Calculated properties

compound, symmetry, system, theory, remark, transition level above valence band (+2/+1) [eV], pressure coefficient of the transition level's height above the valence band (+2/+1) [meV/GPa], pressure coefficient of the transition level's depth below the conduction band (+2/+1) [meV/GPa]
monoclinic hafnium oxide, "P2₁/c, no. 14", "Cu-Y pair (Cuᵢ–Y_Hf), in its lowest form at each charge", DD-r²SCAN, not checked against measurements, 1.19, 0, 8